First-principles data

compound, symmetry, functional, mean In-site bond distance (CN = 12) [Å]
Ag3In5, "Cm, #8", DFT-r2SCAN, 3.218